With DFT-r2SCAN, we obtain for Cu2 S7 U3 [P63, #173] a minimum copper–sulfur bond distance d_min of 2.20 angstrom and a minimum uranium–sulfur bond distance d_min of 2.65 angstrom.
With DFT-r2SCAN, we obtain for Ca19 In8 N7 [Fm-3m, #225] a spontaneous magnetization of 0.011 T and an electron spin polarisation at εF of 15 %.
With DFT-r2SCAN, we obtain for antimony-121 Mössbauer spectra of Ag1 La2 Pd4 Sb3 [P-4m2, #115] a site-averaged isomer shift δIS (rel. to InSb) of 1.76 mm/s.
Calculations on Sc2Rh4Ir2B [I4/mmm] with DFT-r2SCAN yield a shear modulus of 114 GPa, a tensile modulus of 295 GPa, a Poisson coefficient of 0.29, a ρ of 11.7 g/cm3, a bulk modulus of 233 GPa and a universal anisotropic index of 0.06.
Calculations on Dy1 Er3 Li4 S8 [R-3m, #166] with DFT-r2SCAN yield an avg. Bader vol. (Li) of 3.9 Å³, an avg. Bader vol. (Dy) of 15.2 Å³, an avg. Bader vol. (Er) of 14.4 Å³ and an avg. Bader vol. (S) of 30.8 Å³.
With DFT-r2SCAN, we obtain for Ca5YZn6 [Cmmm] a ΔHf of -0.26 eV/atom.
Calculations on Sr2Pd3PtSn4 [P-4m2] with DFT-r2SCAN yield an avg. Bader vol. (Sr) of 19.5 Å³, an avg. Bader vol. (Pd) of 24.1 Å³, an avg. Bader vol. (Pt) of 26.5 Å³ and an avg. Bader vol. (Sn) of 23.6 Å³.
Calculations on C14H10O2 [P-1, #2] with r2SCAN+rVV10 shifted to the HSE06 gap yield a direct absorption onset at α = 1 μm⁻¹ of 3.11 eV, a calculated E_onset − Eg of 0.28 eV, a direct absorption onset at α = 10 μm⁻¹ of 3.73 eV, a direct contribution to the absorption coefficient at 589 nm of 0.00 per μm and an ideal solar cell efficiency for a 0.5 μm thick absorber with direct absorption only of 3.8 %.
Calculations on As2 Hg1 K2 Na2 [R-3m, #166] with r2SCAN+rVV10 yield a minimum mercury–arsenic bond distance d_min of 2.47 angstrom, a minimum sodium–arsenic bond distance d_min of 3.15 angstrom and a minimum potassium–arsenic bond distance d_min of 3.27 angstrom.
Calculations on C14H32CaN10O16 [P-1, #2] with r2SCAN+rVV10 shifted to the HSE06 gap yield a principal refractive index at 589 nm (33° from b) of 1.50, an index of refraction at 3° to the a-axis for a wavelength of 589 nm of 1.71 and a refractive index n for 589 nm light polarised at 38° to the c axis of 1.91.
Calculations on Bi1 Cr1 O6 Sr2 [C2/m, #12] with r2SCAN+U yield a V/N of 13.0 Å³/atom.
With DFT-r2SCAN, we obtain for Ir6 Ru1 V1 [P4/mmm, #123] a bare intraband plasma frequency ħω_p of 6.43 eV, a lowest unscreened intraband plasma energy over electric-field directions of 6.32 eV, a LSPR quality factor −ε′/ε″ (λ = 633 nm) of 0.24, a solar energy absorption of an opaque layer of 26 %, a T_lum (film thickness 10 nm) of 8 % and a width of the photon-energy range with hyperbolic dispersion of 0.00 eV.
Calculations on Fe5 O32 V14 [P1, #1] with r2SCAN+U yield a density of states at the Fermi level of 0.13 per eV per atom.
With r2SCAN+rVV10, we obtain for Np1 Ra2 S6 [P42/nmc, #137] a ΔHf of -1.74 eV/atom.
With r2SCAN shifted to the HSE06 gap with spin–orbit coupling, we obtain for Bi3 In1 S6 [P21/m, #11] a long-wavelength refractive index of 3.33, an ε∞ of 11.1, a RI at 589 nm of 4.10, a birefringence Δn at long wavelengths of 0.321, a birefringence (λ = 589 nm) of 0.565 and a direct absorption onset at α = 1 μm⁻¹ of 1.21 eV.
Calculations on Ag2 Ge1 S2 Se2 Sr1 [C2, #5] with DFT-r2SCAN yield an Ag 4d electron count per atom (filled states) of 9.8, a centroid of the occupied Ag 4d PDOS (E_VBM = 0) of -4.43 eV, a Ge 4s electron count per atom (filled states) of 1.2, a centroid of the occupied Ge 4s PDOS (E_VBM = 0) of -11.20 eV, a Ge 4p electron count per atom (filled states) of 2.2 and a Se 4p electron count per atom (filled states) of 4.8.
Calculations on C4H10Cu2I2N2 [C2/c, #15] with r2SCAN+rVV10 yield a shear modulus of 10.1 GPa, a tensile modulus of 25.2 GPa, a Poisson coefficient of 0.25, a ρ of 3.39 g/cm3, a bulk modulus of 13.9 GPa and a universal anisotropic index of 1.1.
Calculations on Mn1 Pd1 Sb6 [C2/m, #12] with r2SCAN+rVV10 yield an average Mn Bader charge of 0.53 e, an average Pd Bader charge of -0.52 e and an average Sb Bader charge of 0.00 e.
Calculations on Cs2 H4 O6 Te1 [C2/c, #15] with r2SCAN+rVV10 yield a minimum hydrogen–oxygen bond distance d_min of 1.00 angstrom, a minimum tellurium–oxygen bond distance d_min of 1.87 angstrom and a minimum cesium–oxygen bond distance d_min of 3.00 angstrom.
Calculations on Mg14ZrCu [P-6m2] with DFT-r2SCAN yield an avg. Bader vol. (Mg) of 15.9 Å³, an avg. Bader vol. (Zr) of 80.3 Å³ and an avg. Bader vol. (Cu) of 39.0 Å³.
With r2SCAN+rVV10, we obtain for Cu2HgSnTe2Se2 [C2] a centroid of the occupied Se 4p PDOS (EF = 0) of -3.72 eV.
With DFT-r2SCAN, we obtain for Ho1 Zn3 [Pnma, #62] a bare intraband plasma frequency ħω_p of 3.81 eV, a lowest unscreened intraband plasma energy over electric-field directions of 3.24 eV, an energy of the lowest plasmon mode of 13.64 eV, a LSPR quality factor −ε′/ε″ (λ = 633 nm) of 0.10, a solar energy absorption of an opaque layer of 39 % and a T_lum (film thickness 10 nm) of 22 %.
With r2SCAN+rVV10, we obtain for Ba1 Br5 K2 Li1 [Cmc21, #36] an effective mass of electrons of 0.72 m₀.
With DFT-HSE06, we obtain for Li2 O4 Pb1 Sr1 [I-42m, #121] a calculated energy gap of 3.09 eV.
With DFT-r2SCAN, we obtain for Pb1 Pr2 Zn5 [Cmcm, #63] (remark: metallic, and in good metals electrons carry most of the heat) a K/G of 1.57, a longitudinal elastic wave velocity (vl) of 4.10 km/s, a vt of 2.41 km/s, an average sound speed v_avg of 2.67 km/s, a Debye temperature TD of 287 K and a theoretical minimum κL of 0.65 W/mK.
Calculations on Co1 Y3 Zn1 [P-1, #2] with DFT-r2SCAN yield a calculated energy gap of 0.00 eV.
With DFT-r2SCAN, we obtain for In1 Pd2 Zn1 [P4/mmm, #123] a density of states at the Fermi level of 0.38 per eV per atom.
With DFT-r2SCAN, we obtain for O3-type sodium thiochromite [R-3m, #166] a calculated dE_g^dir/d ln V of -0.62 eV, a d ln M/d ln V of 0.30 and a bulk modulus of 64.5 GPa.
With DFT-r2SCAN, we obtain for Ge2 Mn1 Ru1 Sr1 [I-4m2, #119] a V/N of 19.3 Å³/atom.
With DFT-r2SCAN, we obtain for Al1 In1 Mg1 S4 [I-4, #82] an in-plane (ab) hole effective mass of 2.4 m₀ and a mh* (∥ c) of 3.4 m₀.
With DFT-r2SCAN, we obtain for La5 Pd5 Zn2 [C2/m, #12] an absorption cross section per unit volume of a small sphere in water from 400 to 700 nm of 21 μm²/μm³ and an absorption cross section per unit volume of a small sphere in water from 700 to 1350 nm of 6.0 μm²/μm³.
Calculations on Ni1 Pt2 Y3 Zn3 [P-62m, #189] with DFT-r2SCAN yield a reflectance at 450 nm of 53 %, a reflectance at 550 nm of 57 %, a reflectance at 633 nm of 48 % and a reflectance at 650 nm of 49 %.